crystal, space group, case, functional, remark, result
Si(111) with a full monolayer of OH in on-top sites, -, "Mo atom (in Cl2MoO2; bonded to 2 O and 2 Cl, and to 2 O of the surface) of reacted MoO2Cl2 (split into Cl2MoO (on O) and O (on Si)), adsorbate coverage of 0.87 per nm²", HSE06 ΔSCF on r²SCAN+rVV10 geometries, "its lab check passed, but had no case like this; an idealized termination; its calibration, in a metal, may not carry over; other products may be lower; less sure, as electrons probably drifted into a level that the hole pulls down; less sure for a transition metal in a compound", BE(Mo 3d5/2) relative to E_vac of the surface prior to adsorption (single-line experimental calibration) 234.97 eV
bare ZnO(10-10) in the wurtzite structure, -, "ordered monolayer of the phosphonic acid C11H25O3P (R-PO(OH)2 → RPO3H* + H*, R = undecyl, H* on a surface anion), 3.98 molecules per square nanometre, with 2 in the computational cell", rev-vdW-DF2, "this kind of calculation missed its lab check; a proton has passed between the heads, so the equation gives their average form", "ML thickness (top atom of uncoated substrate to top atom of film, leaving out H) 13.2 Å"
gaseous WCl5(NCO), -, name: pentachloro(isocyanato)tungsten, binary-encounter-Bethe (BEB) theory on Hartree-Fock orbitals with an ωB97M-V threshold, not checked against measurements, electron-impact ionisation rate coefficient for Maxwellian electrons at kT = 2 eV 2.4e-16 m³/s; electron-impact ionisation rate coefficient for Maxwellian electrons at kT = 3 eV 2.7e-15 m³/s
alpha-alumina, -, "Tc_Al defect, charge +1, spin 3/2, about C3 symmetry, nucleus: O with 3 Al at 1.86 to 2.01 Å and 1 Tc at 1.96 Å, 1.96 Å from the atom with the most spin, mean of 3 alike", r²SCAN on HSE06 geometries, "the sign means little, as η is near 1", electric quadrupole interaction constant eQV_zz/h of O-17 2.54 MHz
bare molybdenum (110) substrate, -, "band of the C-O stretch of CO bonded to W (2 modes per cell) at the reacting site after the step W(CO)6 → W(CO)5* + CO*, 1.1 nm² supercell", rev-vdW-DF2, the product may have lower forms, average bond length for the stretching mode 1.153 Å
gas-phase abstraction pathway from B(CH3)3 + Cl to B(CH2)(CH3)2 + HCl, -, -, ωB97M-V//ωB97X-D3(BJ), -, enthalpy change from reactants to products at 298 K -30.5 kJ/mol; Gibbs free energy change for the reaction at 100 °C and 1 bar -42.0 kJ/mol; Gibbs free energy change for the reaction at 200 °C and 1 bar -45.7 kJ/mol; Gibbs free energy change for the reaction at 300 °C and 1 bar -49.6 kJ/mol; Gibbs free energy change for the reaction at 400 °C and 1 bar -53.5 kJ/mol
beta-gallium oxide, -, "S_O–Zn_Ga center, charge 0, spin 1/2, on the Ga site with 4 O at a mean 1.84 Å and the O site with 3 Ga at a mean 1.91 Å, about Cs symmetry, nucleus: Ga with 5 O at 1.94 to 2.12 Å and 1 S at 2.32 Å, 2.32 Å from the atom with the most spin, mean of 2 alike", r²SCAN on HSE06 geometries, "this charge is never the stable one; the sign means little, as η is near 1", CQ(⁶⁹Ga) -10.2 MHz
a bilayer of WSiGeN4 (N-Ge-N-W-N-Si-N from the bottom) on WSi2N4 sliding from AbBcBbA BaAcAaB to AbBcBbA CbBaBbC stacking, -, "sites lettered from the bottom, anions in capitals, strained to a common lattice", r²SCAN+rVV10, not checked against measurements, "lattice parameter a 2.919 Å; equi-biaxial in-plane strain ε∥ in WSi2N4 0.82 %; biaxial strain of the WSiGeN4 (N-Ge-N-W-N-Si-N from the bottom) layer -0.88 %; magnitude of the electrostatic potential drop across a lone WSiGeN4 layer on this lattice 0.553 V; shift in the vacuum electrostatic potential step, Δ(V_above − V_below) -84.4 mV; switchable P_2D (half the absolute change in vertical dipole per area) 0.373 pC/m"
diffusion of the Al self-interstitial along the coincidence interface of NiAl(110) with O-terminated α-quartz SiO2(0001), -, "15:8 surface unit cells, twist angle 30°, in-plane strain in SiO2 of 2.9% and 0.8%", r²SCAN, "this method missed its lab check; an idealized interface; the defect's lowest form includes an antisite, and might come apart", "lowest-direction migration energy relative to bulk 1.23 eV; migration barrier in the easiest direction minus the bulk's, plus the segregation energy -5.15 eV"
the gas-phase ion-pair formation e⁻ + VCp(OH) → V(OH)⁺ + Cp⁻ + e⁻, -, -, r²SCAN-D4//ωB97X-D3(BJ), not checked against measurements, 0 K thermochemical threshold energy 9.71 eV
SiCl2N(CH3)2* on tetragonal MoSi2(110) (Mo/Si termination), -, -, r²SCAN+rVV10//rev-vdW-DF2, "the same calculation in rev-vdW-DF2 missed its lab check; some starts fell apart, so it may be short-lived", "formation energy with gas-phase CH4, NH3, SiH4, HCl and H2 molecules as reference -1.90 eV"
diffusion of the interstitial C along the coincidence interface of tetragonal MoSi2(110) with β-Si3N4(0001), -, "3:1 surface unit cells, twist angle 29.9°, in-plane strain in Si3N4 of 3.1% and 2.8%", PBEsol, the same calculation in r2SCAN missed its lab check; an idealized interface, defect segregation energy with respect to bulk MoSi2 (negative = bound) -4.35 eV
heterostructure of SiO2 on 4H-SiC with (11-20) substrate orientation, -, added Si atom (bonded to 1 C at 1.98 Å and 3 Si at 2.18 to 2.32 Å; 2.0 Å into the 4H-SiC from the interface) at Si on C's site (charge 0; 2.0 Å into the 4H-SiC from the interface) in a stack, PBEsol ΔSCF on HSE06 geometries, atoms' shifts narrowly missed their lab check; one small model of the interface; the frozen core made Si's shifts 12% too large in test molecules, Si 2p BE shift (reference: mean peak position inside defect-free 4H-SiC) -1.59 eV; initial-state contribution to the Si 2p core-level shift relative to the mean line position inside defect-free 4H-SiC -1.23 eV; final-state contribution to the Si 2p core-level shift relative to the mean line inside defect-free 4H-SiC -0.36 eV
β-Si3N4(0001) with NH2 and NH coverages of 6.0 and 6.0 nm⁻², -, "band of the symmetric N-H stretch of weakly hydrogen-bonded NH2 bonded to Hf and Si (one mode per cell) at the reacting site before the step N-HfCl2(NH2)* + NH3 → N-HfCl(NH2)2* + HCl (earlier: HfCl4 binds at N-H and loses Cl as HCl, then NH3 replaces the grafted group's Cl with NH2, releasing HCl), 1.5 nm² supercell", r²SCAN+rVV10, -, average bond length for the stretching mode 1.013 Å; Cartesian IFC between the bonded atoms in the bond direction 41.3 eV/Å²; H···N hydrogen-bond length 2.37 Å
HfSiO4, I41/amd, "F on O's site next to Si on Hf's site, charge 0, spin 1/2, about C1 symmetry", HSE06, -, summed spin population Σρ(F) 0.04 electrons; summed spin population Σρ(Hf) 0.01 electrons; summed spin population Σρ(O) 0.31 electrons; summed spin population Σρ(Si) 0.64 electrons
a 3-layer stack of InSe in AbbA BccB CbbC stacking, -, "sites lettered from the bottom, anions in capitals", rev-vdW-DF2, not checked against measurements; sensitive to the choice of valence shells, interlayer binding energy per van der Waals gap 15.69 meV/Å^2